NiPtTa5Ti (space group Pmm2) by r2SCAN meta-GGA → volume per atom 16.5 Å³ per atom
GaIr5MoRh (space group Pmmm) by OFR2 → volume per atom 14.1 Å³ per atom
CaO6SrZr2 (space group I-42m) by TM → volume per atom 13.6 Å³ per atom
Na2Pb2S3 (space group C2/m) by GGA-PBEsol → volume per atom 28.3 Å³ per atom